DFT results

[PBEsol, harmonic] CdBeSiO4 (I-4): softest optical mode frequency at q = 0 in GGA-PBEsol (negative if unstable) = 112 cm⁻¹, ω_max(Γ) (PBEsol, no NAC) = 897 cm⁻¹, lowest phonon frequency at cell-doubling q-points (PBEsol, negative if imaginary) = 39 cm⁻¹, most negative imaginary-mode wavenumber calculated with the PBEsol functional (0 if none) = 0 cm⁻¹, ω_max (PBEsol phonons) = 1024 cm⁻¹, average phonon frequency (PBEsol) = 481 cm⁻¹
[PBEsol, harmonic] rhombohedral LiMn₂FeO₆ (R3): softest optical mode frequency at q = 0 in GGA-PBEsol (negative if unstable) = 202 cm⁻¹, ω_max(Γ) (PBEsol, no NAC) = 683 cm⁻¹, lowest phonon frequency at cell-doubling q-points (PBEsol, negative if imaginary) = 134 cm⁻¹, most negative imaginary-mode wavenumber calculated with the PBEsol functional (0 if none) = 0 cm⁻¹, ω_max (PBEsol phonons) = 686 cm⁻¹, average phonon frequency (PBEsol) = 386 cm⁻¹
[PBEsol, harmonic] tetragonal Ta₂NiH (I4/mcm), element: H: softest optical mode frequency at q = 0 in GGA-PBEsol (negative if unstable) = 78 cm⁻¹, ω_max(Γ) (PBEsol, no NAC) = 1337 cm⁻¹, lowest phonon frequency at cell-doubling q-points (PBEsol, negative if imaginary) = 48 cm⁻¹, most negative imaginary-mode wavenumber calculated with the PBEsol functional (0 if none) = 0 cm⁻¹, ω_max (PBEsol phonons) = 1337 cm⁻¹, average phonon frequency (PBEsol) = 437 cm⁻¹
[PBEsol, harmonic] hexagonal SrPd₃Zn₂ (P6/mmm), at: L: softest optical mode frequency at q = 0 in GGA-PBEsol (negative if unstable) = 52 cm⁻¹, ω_max(Γ) (PBEsol, no NAC) = 258 cm⁻¹, lowest phonon frequency at cell-doubling q-points (PBEsol, negative if imaginary) = 34 cm⁻¹, most negative imaginary-mode wavenumber calculated with the PBEsol functional (0 if none) = 0 cm⁻¹, ω_max (PBEsol phonons) = 278 cm⁻¹, average phonon frequency (PBEsol) = 138 cm⁻¹
[PBEsol, harmonic] hexagonal Ba₃AsN (P6₃/m): softest optical mode frequency at q = 0 in GGA-PBEsol (negative if unstable) = 34 cm⁻¹, ω_max(Γ) (PBEsol, no NAC) = 457 cm⁻¹, lowest phonon frequency at cell-doubling q-points (PBEsol, negative if imaginary) = -15 cm⁻¹, most negative imaginary-mode wavenumber calculated with the PBEsol functional (0 if none) = -15 cm⁻¹, ω_max (PBEsol phonons) = 457 cm⁻¹
[PBEsol, harmonic] Mg3Rh4As (Im-3m), element: As: softest optical mode frequency at q = 0 in GGA-PBEsol (negative if unstable) = 40 cm⁻¹, ω_max(Γ) (PBEsol, no NAC) = 360 cm⁻¹, lowest phonon frequency at cell-doubling q-points (PBEsol, negative if imaginary) = 77 cm⁻¹, most negative imaginary-mode wavenumber calculated with the PBEsol functional (0 if none) = 0 cm⁻¹, ω_max (PBEsol phonons) = 370 cm⁻¹, average phonon frequency (PBEsol) = 206 cm⁻¹
[PBEsol, harmonic] Ti2CN (R-3m): softest optical mode frequency at q = 0 in GGA-PBEsol (negative if unstable) = 234 cm⁻¹, ω_max(Γ) (PBEsol, no NAC) = 712 cm⁻¹, lowest phonon frequency at cell-doubling q-points (PBEsol, negative if imaginary) = 162 cm⁻¹, most negative imaginary-mode wavenumber calculated with the PBEsol functional (0 if none) = 0 cm⁻¹, ω_max (PBEsol phonons) = 712 cm⁻¹, average phonon frequency (PBEsol) = 428 cm⁻¹
[PBEsol, harmonic] orthorhombic ScAlGe (Cmcm), element: Ge: softest optical mode frequency at q = 0 in GGA-PBEsol (negative if unstable) = 112 cm⁻¹, ω_max(Γ) (PBEsol, no NAC) = 367 cm⁻¹, lowest phonon frequency at cell-doubling q-points (PBEsol, negative if imaginary) = 78 cm⁻¹, most negative imaginary-mode wavenumber calculated with the PBEsol functional (0 if none) = 0 cm⁻¹, ω_max (PBEsol phonons) = 370 cm⁻¹, average phonon frequency (PBEsol) = 204 cm⁻¹
[PBEsol, harmonic] trigonal ScNbSnB₂ (P3m1): softest optical mode frequency at q = 0 in GGA-PBEsol (negative if unstable) = 90 cm⁻¹, ω_max(Γ) (PBEsol, no NAC) = 696 cm⁻¹, lowest phonon frequency at cell-doubling q-points (PBEsol, negative if imaginary) = 62 cm⁻¹, most negative imaginary-mode wavenumber calculated with the PBEsol functional (0 if none) = 0 cm⁻¹, ω_max (PBEsol phonons) = 749 cm⁻¹, average phonon frequency (PBEsol) = 357 cm⁻¹
[PBEsol, harmonic] hexagonal LiZnSb, element: Sb: softest optical mode frequency at q = 0 in GGA-PBEsol (negative if unstable) = 62 cm⁻¹, ω_max(Γ) (PBEsol, no NAC) = 262 cm⁻¹, lowest phonon frequency at cell-doubling q-points (PBEsol, negative if imaginary) = 20 cm⁻¹, most negative imaginary-mode wavenumber calculated with the PBEsol functional (0 if none) = 0 cm⁻¹, ω_max (PBEsol phonons) = 282 cm⁻¹, average phonon frequency (PBEsol) = 154 cm⁻¹
[PBEsol, harmonic] rhombohedral CaPrCo₂O₆ (R32): softest optical mode frequency at q = 0 in GGA-PBEsol (negative if unstable) = 57 cm⁻¹, ω_max(Γ) (PBEsol, no NAC) = 622 cm⁻¹, lowest phonon frequency at cell-doubling q-points (PBEsol, negative if imaginary) = 50 cm⁻¹, most negative imaginary-mode wavenumber calculated with the PBEsol functional (0 if none) = 0 cm⁻¹, ω_max (PBEsol phonons) = 622 cm⁻¹, average phonon frequency (PBEsol) = 303 cm⁻¹
[PBEsol, harmonic] NaVO3 (R-3): softest optical mode frequency at q = 0 in GGA-PBEsol (negative if unstable) = 168 cm⁻¹, ω_max(Γ) (PBEsol, no NAC) = 827 cm⁻¹, lowest phonon frequency at cell-doubling q-points (PBEsol, negative if imaginary) = 75 cm⁻¹, most negative imaginary-mode wavenumber calculated with the PBEsol functional (0 if none) = -29 cm⁻¹, ω_max (PBEsol phonons) = 859 cm⁻¹
[PBEsol, harmonic] hexagonal PdH (P6₃/mmc), element: H: softest optical mode frequency at q = 0 in GGA-PBEsol (negative if unstable) = -245 cm⁻¹, ω_max(Γ) (PBEsol, no NAC) = 862 cm⁻¹, lowest phonon frequency at cell-doubling q-points (PBEsol, negative if imaginary) = -161 cm⁻¹, ω_max (PBEsol phonons) = 862 cm⁻¹
[PBEsol, harmonic] trigonal YAl₂C₂ (P3̄m1), element: Y: softest optical mode frequency at q = 0 in GGA-PBEsol (negative if unstable) = 228 cm⁻¹, ω_max(Γ) (PBEsol, no NAC) = 600 cm⁻¹, lowest phonon frequency at cell-doubling q-points (PBEsol, negative if imaginary) = 133 cm⁻¹, most negative imaginary-mode wavenumber calculated with the PBEsol functional (0 if none) = 0 cm⁻¹, ω_max (PBEsol phonons) = 632 cm⁻¹, average phonon frequency (PBEsol) = 393 cm⁻¹
[PBEsol, harmonic] hexagonal TaN (P6̄2m): softest optical mode frequency at q = 0 in GGA-PBEsol (negative if unstable) = 148 cm⁻¹, ω_max(Γ) (PBEsol, no NAC) = 705 cm⁻¹, lowest phonon frequency at cell-doubling q-points (PBEsol, negative if imaginary) = 103 cm⁻¹, most negative imaginary-mode wavenumber calculated with the PBEsol functional (0 if none) = 0 cm⁻¹, ω_max (PBEsol phonons) = 710 cm⁻¹, average phonon frequency (PBEsol) = 401 cm⁻¹
[PBEsol, harmonic] ZrZnIn2 (P4/mmm), element: Zr: softest optical mode frequency at q = 0 in GGA-PBEsol (negative if unstable) = 109 cm⁻¹, ω_max(Γ) (PBEsol, no NAC) = 210 cm⁻¹, lowest phonon frequency at cell-doubling q-points (PBEsol, negative if imaginary) = 34 cm⁻¹, most negative imaginary-mode wavenumber calculated with the PBEsol functional (0 if none) = 0 cm⁻¹, ω_max (PBEsol phonons) = 234 cm⁻¹, average phonon frequency (PBEsol) = 129 cm⁻¹